Simulation summary

r2SCAN meta-GGA run on Sc2IrCu intermetallic [Fm-3m] (remark: metallic, and in good metals electrons carry most of the heat) finished: electronic thermal conductivity from the Wiedemann–Franz law at 300 K = 55 W/m-K, Pugh's ratio B/G = 2.83, longitudinal speed of sound = 4.82 km/s, S-wave velocity V_S = 2.37 km/s, Debye-averaged speed of sound = 2.66 km/s, Debye temperature = 309 K, lower limit of lattice thermal conductivity = 0.81 W/m-K